Computed values

According to DFT-PBEsol, ScBa2Ni3O7 in Pmmm (at 8 GPa) has a mean atomic volume of 11.6 Å3/atom.